{"compound": "Zn7MgS6O2", "space_group": "P3m1", "method": "r2SCAN+D4", "mean electronic dielectric constant ε_∞": 5.089, "direction-averaged n(0)": 2.256, "optical birefringence (extraordinary minus ordinary)": 0.046}
{"compound": "CaBaF2", "space_group": "R-3m", "system": "uniaxially strained by +0.8% along [11-20]", "method": "CAM-B3LYP", "average volume per atom [Å³ per atom]": 26.5}
{"compound": "Sc2SbTe", "space_group": "P4/mmm", "method": "GGA-PBEsol", "elastic-constant Debye temperature T_D [K]": 298.4}
{"compound": "SnZnAuRu", "space_group": "F-43m", "method": "GGA-PBEsol", "DOS near E_F (about ±0.2 eV) [states/eV per atom]": 0.742, "average Fermi velocity [10⁵ m/s]": 4.586}